Simulation summary

A neutral lutetium vacancy (VLu) in Lu$_2$Ge$_2$O$_7$ (space group C2/m, No. 12) (calculated in a cell of 33 atoms) was studied in r²SCAN-L, where its total spin magnetic moment of the cell equals 3 Bohr magnetons and its maximum local spin moment equals 0.460 Bohr magnetons.
N substituting for O (site 1 of 2) in Sr2MnAsO6 (space group I4/m) (1 in 24) was studied in N12, where its total spin magnetic moment of the cell equals 14.93 Bohr magnetons and its maximum local spin moment equals 3.237 Bohr magnetons.
A neutral potassium vacancy (VK) in KBaCoH$_6$ (potassium barium cobalt hydride) (space group F$\bar{4}$3m, No. 216) (calculated in a cell of 36 atoms) was studied in DFT (r2SCAN), where its total spin magnetic moment of the cell equals 1 Bohr magnetons and its maximum local spin moment equals 0.250 Bohr magnetons.
Within DFT-PBEsol, F substituting for O (site 2 of 4) in SiO2 (space group Pmma) (1 in 24) is found to have a total spin magnetic moment of the cell of 1 Bohr magnetons.